Simulation summary

When K3NbWO7 [Cm] is calculated with at 0 K, r2SCAN, the largest component of the clamped Pockels tensor is 47.77 pm/V, the maximum n³r (clamped) is 391.3 pm/V and the maximum clamped EO figure of merit n³r/εr (εr in the field direction) is 12.34 pm/V. We ran DFT (r2SCAN) on BF2O3P [Cc] and found that its theoretical energy gap is 7.74 eV. We ran hybrid DFT (HSE06) on BiCs2F6Li [Fm-3m] and found that its ε_inf is 2.44, its frequency of the lowest-lying optic mode at the zone centre is -137 cm⁻¹ and its highest Γ-point phonon frequency including LO–TO splitting is 432 cm⁻¹. In experiments on F2Ge (P212121), the density is 3.64 g/cm³ (orthorhombic, 298 K) and the cohesive energy is 4.19 eV per atom (heats of formation). We ran DFT (r2SCAN) on F2Ge [P212121] and found that its ρ is 3.75 g/cc, its energy above the convex hull of competing phases is 12 meV atom⁻¹ and its cohesive energy Ec is 4.05 eV per atom.